TASK run on PRu₂SiSr [I4mm] finished: density of states within about 0.2 eV of the Fermi level = 0.410 states/eV per atom
r²SCAN+rVV10 run on SiBi4Te7 [P-3m1], at 4 GPa finished: lattice constant a = 4.241 Å, lattice constant c = 23.36 Å, density = 8.019 g/cm³, mean distance to the nearest neighbour = 2.998 Å, shortest distance from Si to its first shell of neighbours = 2.882 Å, longest distance from Si to its first shell of neighbours = 2.882 Å
HSEsol run on GaN₄ScY₂ [Pmm2], constrained to the Y₂ScInN₄ lattice finished: computed band gap = 1.6 eV
MVS run on C₂CdGe₃ [P3m1] finished: density of states within about 0.2 eV of the Fermi level = 0.293 states/eV per atom